1. tetragonal SrNi4Ge4 [I4/m, no. 87]: r2SCAN plasma energy ħω_p 2.09 eV, Fermi velocity v_F (rms) 4.05 ×10⁵ m/s, product of resistivity and mean free path 50.8 ×10⁻¹⁶ Ω m², plasma frequency along the direction where it is lowest 1.88 eV, highest plasma frequency ω_p in any direction 2.45 eV, figure of merit ρλ along the optimal transport axis 39.4 ×10⁻¹⁶ Ω m²